Simulation summary

1. orthorhombic Li1 O2 Ru1 (301) surface (space group #58), top layer a half layer of Li1 O2 Ru1, then Li1 O2 Ru1: r2SCAN electron work function 3.97 eV
2. orthorhombic In2 Ir2 Pd1 Sn1 Y3 (011) surface (space group #38), top layer Sn, then Ir: r2SCAN electron work function 4.35 eV